Computed values

- 3C-silicon carbide, Mg on the Si site (MgSi), overall spin moment 3 μB when the defect charge is +1, 2 μB when it is 0: HISS (remark: such values missed their lab check) vertical photoluminescence energy for electron capture at charge +1 1.61 eV, E_abs for electron photoemission to the conduction band from q = 0 (vertical) 2.48 eV, Eem^vert (h⁺ capture, initial q = 0) 0.27 eV, vertical absorption energy for exciting a valence band electron to the defect at charge +1 1.14 eV
- monoclinic hafnia, Si–Si defect pair (SiHf–SiHf), overall spin moment 1 μB when the defect charge is +1, 0 μB when it is 0: DFT-r2SCAN (remark: such energies were too low in their lab check) vertical photoluminescence energy for electron capture at charge +1 2.82 eV
- quartz (silica) (P3_221), vacancy–C defect pair (VO–CSi), total magnetic moment 0 μB for q = +2 and 1 μB for q = +1, metastable configuration at q = +1: HISS (remark: one charge is never the lowest (negative U); an unsure charge correction; such values missed their lab check) vertical photoluminescence energy for electron capture at charge +2 1.77 eV, E_abs for electron photoemission to the conduction band from q = +1 (vertical) 6.68 eV, Eem^vert (h⁺ capture, initial q = +1) 2.29 eV, vertical absorption energy for exciting a valence band electron to the defect at charge +2 7.21 eV
- rutile titanium dioxide, Ir on the Ti site (IrTi), overall spin moment 3 μB when the defect charge is +2, 2 μB when it is +1: DFT-r2SCAN (remark: depends on the cell's size; such energies were too low in their lab check) vertical photoluminescence energy for electron capture at charge +2 0.91 eV
- α-aluminum oxide, Ta on the Al site (TaAl), overall spin moment 1 μB when the defect charge is +1, 2 μB when it is 0: DFT-HSE06 (remark: such energies were too low in their lab check) vertical photoluminescence energy for electron capture at charge +1 1.42 eV, E_abs for electron photoemission to the conduction band from q = 0 (vertical) 3.75 eV, Eem^vert (h⁺ capture, initial q = 0) 4.36 eV, vertical absorption energy for exciting a valence band electron to the defect at charge +1 6.70 eV
- β-gallium(III) oxide, vacancy–C defect pair (VO–CO), O sites with 3 Ga ligands, mean bond length 1.91 Å, and 4 Ga ligands, mean bond length 2.01 Å, net spin moment 1 μB when the charge is +1 and 0 μB when it is 0, metastable geometry at charge +1: DD-r²SCAN (remark: one charge is never the lowest (negative U); the host also self-traps holes; such values missed their lab check) Eem^vert (h⁺ capture, initial q = 0) 1.87 eV, vertical absorption energy for exciting a valence band electron to the defect at charge +1 4.63 eV
- baddeleyite (zirconium dioxide), Pt on the Zr site (PtZr), total magnetic moment 1 μB for q = -3 and 0 μB for q = -4, metastable configuration at q = -4: DD-r²SCAN (remark: one charge is never the lowest (negative U); it has rearranged away from the named sites; a lower electronic state was found; the host also self-traps holes; such values missed their lab check) Eem^vert (h⁺ capture, initial q = -4) 3.50 eV
- A-type lanthana, O self-interstitial (O(i)), overall spin moment 1 μB when the defect charge is +1, 0 μB when it is 0: DD-r²SCAN (remark: one charge is never the lowest (negative U); such values missed their lab check) vertical photoluminescence energy for electron capture at charge +1 3.75 eV
- AlN (aluminum nitride), H–Ti defect pair (H(i)–Ti(Al)), total magnetic moment 0 μB for q = +2 and 1 μB for q = +1, metastable configuration at q = +1: DD-r²SCAN (remark: one charge is never the lowest (negative U); the pair isn't bound at some charges; such values missed their lab check) vertical photoluminescence energy for electron capture at charge +2 2.31 eV, E_abs for electron photoemission to the conduction band from q = +1 (vertical) 4.15 eV, Eem^vert (h⁺ capture, initial q = +1) 2.50 eV, vertical absorption energy for exciting a valence band electron to the defect at charge +2 4.33 eV
- bixbyite indium(III) oxide (Ia-3), Au on the In site (AuIn), indium site having 6 oxygen neighbours, mean distance 2.18 Å, excess of spin-up over spin-down worth 0 μB at charge +2 and 1 μB at charge +1: HISS (remark: one charge is never the lowest (negative U); such values missed their lab check) vertical photoluminescence energy for electron capture at charge +2 0.27 eV, E_abs for electron photoemission to the conduction band from q = +1 (vertical) 3.22 eV
- cubic C (carbon) (Fd-3m), vacancy–Mg defect pair (VC–MgC), overall spin moment 3 μB when the defect charge is -1, 2 μB when it is -2: DFT-r2SCAN (remark: the spin is unsure; such energies were too low in their lab check) vertical photoluminescence energy for electron capture at charge -1 1.75 eV, E_abs for electron photoemission to the conduction band from q = -2 (vertical) 1.93 eV, Eem^vert (h⁺ capture, initial q = -2) 2.43 eV, vertical absorption energy for exciting a valence band electron to the defect at charge -1 2.61 eV
- Si (silicon), C–Au defect pair (C(i)–Au(Si)), overall spin moment 0 μB when the defect charge is -1, 1 μB when it is -2: HISS (remark: the same atoms are lower as another defect; the spin is unsure; may be a broken-symmetry spin state; such values missed their lab check) vertical photoluminescence energy for electron capture at charge -1 0.06 eV, E_abs for electron photoemission to the conduction band from q = -2 (vertical) 0.29 eV, Eem^vert (h⁺ capture, initial q = -2) 1.14 eV, vertical absorption energy for exciting a valence band electron to the defect at charge -1 1.36 eV